Simulation summary

LaPtGe2 in Cmcm by BLYP => electronic DOS in a window of about ±0.4 eV centered on the Fermi energy 0.393 states/eV per atom
TiVMoCo in P4mm, Al substituting for Co, 1 in 8 by r²SCAN => electronic DOS in a window of about ±0.4 eV centered on the Fermi energy 0.811 states/eV per atom, spin polarisation near the Fermi level 19.02 %, total magnetization of the cell 3.498 μB, maximum local spin moment 1.410 μB
ZrTi3C3N in R3m, neutral Zr vacancy, 32-atom cell by revTPSS => electronic DOS in a window of about ±0.4 eV centered on the Fermi energy 0.215 states/eV per atom
palladium copper boride Pd₅Cu₅B₂ in F4̄3m, no. 216, neutral vacant Pd site (Va_Pd) (14-fold site), 24-atom simulation cell by HSE => electronic DOS in a window of about ±0.4 eV centered on the Fermi energy 0.227 states/eV per atom
Y₈GeP₃Se₄ in R3̄m, no. 166, Cl incorporated on the P sublattice (Cl_P), 1-in-6 replacement by HISS => electronic DOS in a window of about ±0.4 eV centered on the Fermi energy 0.278 states/eV per atom
scandium iron tin oxide ScFe₂SnO₆ in R3, no. 146 by HSE => electronic DOS in a window of about ±0.4 eV centered on the Fermi energy 0.026 states/eV per atom, spin polarisation near the Fermi level -16.69 %, maximum local spin moment 4.110 μB
yttrium telluride YTe₂ in P4/nmm, no. 129, neutral vacant Te site (Va_Te) (5-fold site), 24-atom simulation cell by r²SCAN => electronic DOS in a window of about ±0.4 eV centered on the Fermi energy 0.346 states/eV per atom
barium copper silicide BaCuSi in P4/nmm, no. 129 by HSEsol => electronic DOS in a window of about ±0.4 eV centered on the Fermi energy 0.433 states/eV per atom
intermetallic AuAg₁₂Sn₃ in Amm2, no. 38, neutral Sn-on-Ag antisite defect (Sn_Ag) (site 1 of 7), 32-atom simulation cell by HSEsol => electronic DOS in a window of about ±0.4 eV centered on the Fermi energy 0.234 states/eV per atom
zirconium gallium silicide Zr₄GaSi in I422, no. 97, neutral interstitial Zr (Zrᵢ), 24-atom simulation cell by SG4 => electronic DOS in a window of about ±0.4 eV centered on the Fermi energy 0.722 states/eV per atom
V3Ni5 in Pbam, Nb substituting for V (next to 8 Ni and 4 V), 1 in 12 by HSE => electronic DOS in a window of about ±0.4 eV centered on the Fermi energy 0.580 states/eV per atom
Ni13Cu3 in Amm2, Li substituting for Ni (site 2 of 7), 1 in 26 by GGA-PBEsol => electronic DOS in a window of about ±0.4 eV centered on the Fermi energy 1.395 states/eV per atom, spin polarisation near the Fermi level -53.49 %, total magnetization of the cell 13.17 μB, maximum local spin moment 0.594 μB
intermetallic HfTa₅Mo₆ in Immm, no. 71 by r²SCAN => electronic DOS in a window of about ±0.4 eV centered on the Fermi energy 0.893 states/eV per atom
Ta₂GaC MAX phase by optPBE-vdW => electronic DOS in a window of about ±0.4 eV centered on the Fermi energy 0.371 states/eV per atom
intermetallic Fe₇Co in R3̄m, no. 166, neutral vacant Fe site (Va_Fe) (site 3 of 4), 32-atom simulation cell by GGA-PBEsol => electronic DOS in a window of about ±0.4 eV centered on the Fermi energy 0.911 states/eV per atom, spin polarisation near the Fermi level 18.86 %, total magnetization of the cell 68.4 μB, maximum local spin moment 2.599 μB
intermetallic ZrPt₆Cu in P4/mmm, no. 123 by GGA-PBEsol => electronic DOS in a window of about ±0.4 eV centered on the Fermi energy 0.786 states/eV per atom
hafnium telluride Hf₃Te₂ in I4/mmm, no. 139, Ti incorporated on the Hf sublattice (Ti_Hf) (10-fold site), x_Ti = 3.7% by N12 => electronic DOS in a window of about ±0.4 eV centered on the Fermi energy 0.598 states/eV per atom
titanium silicide Ti₅Si₃ in P6₃/mcm, no. 193, Y incorporated on the Ti sublattice (Y_Ti) (8-fold site), 1-in-20 replacement by mBEEF => electronic DOS in a window of about ±0.4 eV centered on the Fermi energy 0.674 states/eV per atom
Rh2CuSi in P4/mmm, neutral He interstitial, 32-atom cell by r²SCAN+SOC => electronic DOS in a window of about ±0.4 eV centered on the Fermi energy 0.371 states/eV per atom
intermetallic YPdAu₄ in R3m, no. 160, Cd incorporated on the Au sublattice (Cd_Au) (6-fold site), x_Cd = 25% by r²SCAN => electronic DOS in a window of about ±0.4 eV centered on the Fermi energy 0.401 states/eV per atom
scandium palladium arsenide ScPd₄As₂ in P4₂/mnm, no. 136, Pb incorporated on the As sublattice (Pb_As), 1-in-8 replacement by r²SCAN-L => electronic DOS in a window of about ±0.4 eV centered on the Fermi energy 0.582 states/eV per atom
intermetallic Rh₃Al in I4/mmm, no. 139, Hg incorporated on the Al sublattice (Hg_Al), 1-in-8 replacement by HSE => electronic DOS in a window of about ±0.4 eV centered on the Fermi energy 0.456 states/eV per atom
intermetallic MgYAl in P31m, no. 157, Sn incorporated on the Al sublattice (Sn_Al) (next to 3 Mg and 6 Y), 1-in-9 replacement by r²SCAN => electronic DOS in a window of about ±0.4 eV centered on the Fermi energy 0.390 states/eV per atom
NpSbTe in P4/nmm, no. 129, neutral vacant Np site (Va_Np), 24-atom simulation cell by r²SCAN (remark: doubtful: the run may have ended in a false, metastable or unconverged electronic or spin state) => electronic DOS in a window of about ±0.4 eV centered on the Fermi energy 0.695 states/eV per atom, spin polarisation near the Fermi level 66.38 %, total magnetization of the cell 25.42 μB, maximum local spin moment 3.737 μB